When rhombohedral Ba7Mn(BO3)6 [R-3, No. 148] is calculated with r2SCAN+U, the magnetisation μ_0M is 0.075 T.

We ran r2SCAN+U+rVV10 on monoclinic RbCuRhCl6 [C2, No. 5] and found that its magnetisation μ_0M is 0.048 T.

We ran DFT-r2SCAN on Ni7Pt5 [Pmmm] and found that its magnetisation μ_0M is 0.61 T and its Fermi-level spin polarization is -73 %.

When rhombohedral Ba6RhS [R-3, No. 148] is calculated with DFT-r2SCAN, the magnetisation μ_0M is 0.024 T and the Fermi-level spin polarization is -53 %.

When CePuBr6 [C2/m] is calculated with r2SCAN+rVV10, the magnetisation μ_0M is 0.24 T.

When tetragonal Ni6GeTe2 [I4mm, No. 107] is calculated with DFT-r2SCAN, the magnetisation μ_0M is 0.023 T and the Fermi-level spin polarization is 6 %.

We ran DFT-r2SCAN on rhombohedral RaPuF6 [R-3m, No. 166] and found that its magnetisation μ_0M is 0.21 T.

When triclinic KHgPd2F8 [P-1, No. 2] is calculated with DFT-r2SCAN, the magnetisation μ_0M is 0.063 T and the Fermi-level spin polarization is -100 %.

When rhombohedral Mg2CrTi3S8 [R-3m, No. 166] is calculated with DFT-r2SCAN, the magnetisation μ_0M is 0.25 T and the Fermi-level spin polarization is 100 %.

When monoclinic Tl3PuBr2Cl6 [C2/m, No. 12] is calculated with r2SCAN+rVV10, the magnetisation μ_0M is 0.14 T and the Fermi-level spin polarization is 63 %.

We ran r2SCAN+U+rVV10 on Mn(NH2SO3)2·4H2O [P21/c] and found that its magnetisation μ_0M is 0.24 T.

We ran DFT-r2SCAN on monoclinic Sc8ZnC4 [C2/m, No. 12] and found that its magnetisation μ_0M is 0.064 T and its Fermi-level spin polarization is 25 %.

We ran DFT-r2SCAN on hexagonal Ca5(AsO4)3(O2) [P6_3/m, No. 176] and found that its magnetisation μ_0M is 0.040 T and its Fermi-level spin polarization is -100 %.

When orthorhombic La2US5 [Pnma, No. 62] is calculated with DFT-r2SCAN, the magnetisation μ_0M is 0.12 T.

When Sc4GaBiO [Cmcm] is calculated with DFT-r2SCAN, the magnetisation μ_0M is 0.12 T and the Fermi-level spin polarization is 20 %.

When YSc11 [P6/mmm] is calculated with DFT-r2SCAN, the magnetisation μ_0M is 0.29 T and the Fermi-level spin polarization is -42 %.